Computed values

compound; symmetry; system; theory; result
FeN2; Pnnm; -; PBEsol+DMFT; "maximum dynamically screened moment of a d shell in the paramagnetic state 0.789 μB; largest instantaneous d-shell magnetic moment 1.764 μB; quasiparticle mass renormalization 2.000"
ordered W0.75Mo0.25O2; Cm; neutral Va_W (site 3 of 3), 36-atom cell; PBEsol+DMFT; "maximum dynamically screened moment of a d shell in the paramagnetic state 0.012 μB; largest instantaneous d-shell magnetic moment 1.589 μB"
B1 PbTe; -; Ti_Pb, 1 in 16; PBEsol+DMFT; "maximum dynamically screened moment of a d shell in the paramagnetic state 2.110 μB; largest instantaneous d-shell magnetic moment 2.331 μB"
Rh4Al; I4/m; -; PBEsol+DMFT; "maximum dynamically screened moment of a d shell in the paramagnetic state 0.107 μB; largest instantaneous d-shell magnetic moment 1.269 μB"
(110) Zr3Fe surface; P4/mmm; 9.0 Å film; PBEsol+DMFT; "maximum dynamically screened moment of a d shell in the paramagnetic state 0.401 μB; largest instantaneous d-shell magnetic moment 1.807 μB; quasiparticle mass renormalization 1.176"
VPtSe4; C2/m; nanosheet, 2 layers; PBEsol+DMFT; "maximum dynamically screened moment of a d shell in the paramagnetic state 1.106 μB; largest instantaneous d-shell magnetic moment 2.005 μB; quasiparticle mass renormalization 2.905"
L12 CrPt3; Pm-3m; -; PBEsol+DMFT; "maximum dynamically screened moment of a d shell in the paramagnetic state 3.505 μB; largest instantaneous d-shell magnetic moment 3.753 μB"
Mn3FePt2Ni6; Pmm2; Zn substituting for Mn (next to 1 Fe, 8 Ni and 3 Pt), 1 in 6; PBEsol+DMFT; "maximum dynamically screened moment of a d shell in the paramagnetic state 3.546 μB; largest instantaneous d-shell magnetic moment 3.711 μB"